{"formula": "HfTaC2", "sg": "P4/mmm", "case": "(110) facet, film thickness 6.8 Å", "xc": "GGA-PBEsol", "density of electronic states g(E) within roughly 0.2 eV on either side of the Fermi level [states/eV per atom]": 0.272}
{"formula": "WMoSe3Te", "sg": "P3m1", "case": "Bi-for-W substitution, substituted fraction x = 1/4", "xc": "rev-vdW-DF2", "calculated energy separation between the highest filled and lowest empty states [eV]": 0.000}